DFT results

Calculations on Pb2Mg4SSe5 (P3m1) (same cell size and shape as Pb2Cd4SSe5) with DFT (LDA) yield a computed lowest direct bandgap of 1.325 eV.

With r²SCAN+D3(BJ), we obtain for LiH3O2 (C2/m) (+1.5% (001) biaxial strain) a computed lowest direct bandgap of 5.776 eV.

With SCAN0, we obtain for barium sulfide (BaS) (P63/mmc) a computed lowest direct bandgap of 4.023 eV. In the lab, BaS (phase not stated) shows a smallest direct gap of 3.94 eV (2 K, at X).

Calculations on carbonyl sulfide (COS) (R3m) (under 4 GPa pressure) with rVV10 yield a computed lowest direct bandgap of 4.079 eV.